Calculated properties

Compound; Case; Theory; Remark; Bond length averaged over cation layer 1 counting inward from the face toward which the polarization points [angstrom]; Bond length averaged over cation layer 2 counting inward from the face toward which the polarization points [angstrom]; Bond length averaged over cation layer 3 counting inward from the face toward which the polarization points [angstrom]; Bond length averaged over cation layer 4 counting inward from the face toward which the polarization points [angstrom]; Bond length averaged over cation layer 5 counting inward from the face toward which the polarization points [angstrom]; Bond length averaged over cation layer 6 counting inward from the face toward which the polarization points [angstrom]
freestanding Hf0.5Zr0.5O2 membrane with (101) faces and 12 cation layers, derived from the polar oIII polymorph (Pca2_1); polar direction c, Hf/Zr/Hf/Zr plane sequence, per 37 Å² cell the positive face gains 1 F⁻ and the negative face has as many O replaced with F; r²SCAN+rVV10; not checked against measurements; 2.065; 2.162; 2.152; 2.143; 2.141; 2.140